| Crystal | Space group | Case | Functional | Remark | Saddle-point energy relative to the initial state [eV] |
|---|---|---|---|---|---|
| Ru | P63/mmc | jump of one solute Mg atom into a neighboring Ru vacancy, 2.64 Å jump with fractional vector 0.33, 0.67, 0.5 | r2SCAN meta-GGA | not checked against measurements | 0.70 |